Simulation summary

Q: What does DFT (PBEsol) give for NiAgCu2 in P2 (+3% (001) biaxial strain)?
A: The longest distance from Cu to its first shell of neighbours is 2.775 Å and the strain normal to the (001) plane is -2.247 %.

Q: What does DFT (PBE) give for AgCuO in Cmme (+2.4% axial strain in the [001] direction)?
A: The longest distance from Cu to its first shell of neighbours is 1.829 Å.

Q: What does DFT (PBE) give for Au3CuSn4 in C2/m (-3% (001) biaxial strain)?
A: The longest distance from Cu to its first shell of neighbours is 2.940 Å and the strain normal to the (001) plane is 3.942 %.

Task: estimate the DFT (PBE) result for Mn3NiCu2Al6 in P2/m (at 1.5 GPa).
Answer: longest distance from Cu to its first shell of neighbours 2.813 Å and change in volume -1.137 %

Task: estimate the DFT (r2SCAN) result for Ru3Cu4Al3 in Pm (at 10 GPa) (remark: doubtful).
Answer: longest distance from Cu to its first shell of neighbours 2.990 Å

Q: What does DFT (PBE) give for Cu2In2Se3S in C2 (-0.8% axial strain in the [010] direction)?
A: The longest distance from Cu to its first shell of neighbours is 2.459 Å.

Q: What does DFT (PBEsol) give for CuCoNi2Al4 in Pmmm (-2% axial strain in the [010] direction)?
A: The longest distance from Cu to its first shell of neighbours is 2.520 Å and the mean transverse strain is 0.814 %.

Q: What does DFT (PBEsol) give for Co4Cu in Cm (-2% uniaxial strain along [100])?
A: The longest distance from Cu to its first shell of neighbours is 2.492 Å and the mean transverse strain is 0.641 %.